a Si vacancy near the interface of nitrided SiO2 on the polar faces of 4H-SiC, 3.2 Å into the 4H-SiC from interface 1, the Si face, (0001), of 4H-SiC against nitrided SiO2, at a site bonded to 4 C; TASK (remark: one site in one model; a metastable level in HSE06; the same calculation in HSE06 missed its lab check); defect level (-1/-2) above EV of 4H-SiC: 1.65 eV